Computed values

At the r2SCAN+rVV10 level, tetrakis(dimethylamido)hafnium adsorbed on a full inhibitor layer of (3-aminopropyl)triethoxysilane (bound by APTES + H* → SiC7H18NO2* + C2H6O; 1.4 per nm²) on amorphous SiO2 with 4.1 OH/nm² (surface cell area 1.45 nm²) (remark: not checked against measurements; one patch of a glass that a learned potential made; the slab has a lower form) shows a molecular ΔE_ads (negative for binding) of -0.75 eV.